amorphous SiO2 layer between (110)-oriented tungsten electrodes with an additional 1.8 oxygen atoms per square nanometre, interstitial O (3.6 Å into the electrode from the electrode's outer plane; nearest its centre are O at 0.0 Å, W at 2.0 Å and W at 2.0 Å) in a stack by PBEsol on r2SCAN geometries (remark: atoms' shifts narrowly missed their lab check; one small model of the interface; the stack has a lower, rebuilt form) -> initial-state W 4f binding-energy shift caused by the defect (one atom 2.0 Å from the defect's centre, the 3rd highest in value of 3 sorts there) -0.04 eV, initial-state W 4f binding-energy shift caused by the defect (one atom 2.0 Å from the defect's centre, the 2nd highest in value of 3 sorts there) 0.04 eV, initial-state W 4f binding-energy shift caused by the defect (mean over 2 atoms 2.0 Å from the defect's centre, the highest in value of 3 sorts there) 0.27 eV, initial-state W 4f binding-energy shift caused by the defect (one atom 2.6 Å from the defect's centre) 0.13 eV, initial-state W 4f binding-energy shift caused by the defect (one atom 2.7 Å from the defect's centre) 0.07 eV, initial-state W 4f binding-energy shift caused by the defect (one atom 3.2 Å from the defect's centre) -0.02 eV